Calculated properties

Task: estimate the MACE-MPA-0 (machine-learned potential) result for a Cd-on-In substitution (site 3 of 5) in In5Al2P7 in P1, #1 (1 in 10).
Answer: substitution energy 0.34 eV

Q: What does HSE06 give for an Al-on-Ge substitution in ordered Sn0.125Ge0.125Si0.75 in P3m1, #156 (1 in 4)?
A: The substitution energy is 0.61 eV.

Q: What does TPSS give for a Cu-on-Ge substitution (4-fold site) in trigermanium tetranitride in I41/amd, #141 (1 in 12) (remark: doubtful: it includes the strain energy of another functional's geometry)?
A: The substitution energy is 4.28 eV.

Task: estimate the MACE-MPA-0 (machine-learned potential) result for Mn substituting for Fe in NbFeRh6 in P4/mmm (1 in 4).
Answer: substitution energy -0.36 eV

Task: estimate the HSE06 result for a Mn-on-Ni substitution in Zr2NiAl8 in P4/mmm, #123 (1 in 4) (remark: doubtful).
Answer: substitution energy 2.56 eV

Q: What does PET-OMAD-S (machine-learned potential) give for a Ga-on-Al substitution in Nb3Al2C in P4132, #213 (1 in 8)?
A: The substitution energy is 0.00 eV.

Task: estimate the HSE06 result for a Sr-on-Ba substitution in monoclinic Ba2BiTaO6 (1 in 8) (remark: doubtful: it includes the strain energy of another functional's geometry).
Answer: substitution energy 0.06 eV

Task: estimate the PBEsol result for an Al-on-Pt substitution in Ti3Rh2Pt2 in C2/m, #12 (1 in 8).
Answer: substitution energy 0.52 eV